DFT results

formula & space group & system & theory & density of electronic states g(E) within roughly 0.4 eV on either side of the Fermi level [states/eV per atom] \\
\hline
InGa$_{5}$P$_{2}$Sb$_{4}$ & P3m1, #156 & constrained to the InGa$_{5}$P$_{2}$As$_{4}$ lattice & LDA & 0.106 \\